Computed values

compound & symmetry & system & functional & remark & surface formation energy [J/m2] \\
\hline
NbWMo & Fmm2 & (010) surface, 9.0 Å film & PET-OMat-S (machine-learned potential) & - & 2.74 \\
IrO2(100) slab & No. 136 & thickness t = 9.0 Å & SevenNet-0 (machine-learned potential) & - & 1.12 \\
TaNbN(11-20) slab & No. 156 & thickness t = 7.7 Å & DFT (PBEsol) & - & 2.97 \\
In4NPAs2 & Cm & (010) surface, 6.2 Å film & DFT (r2SCAN) & doubtful: it includes the strain energy of another functional's geometry & 0.65 \\
tetragonal WSi2(100) slab & No. 139 & thickness t = 8.1 Å & DFT (PBE) & - & 2.66 \\
Hf2TiC3 & Cmmm & (010) surface, 13.5 Å film & DFT (PBE) & doubtful: it includes the strain energy of another functional's geometry & 1.78 \\
alpha′-Ag3In & Pm-3m & (111) surface, 7.3 Å film & PET-MAD-S 1.6 (machine-learned potential) & - & 0.73 \\
rock-salt CsCl & Fm-3m & (001) surface, 3.4 Å film & PBE+D3(BJ) & doubtful: it includes the strain energy of another functional's geometry & 0.20 \\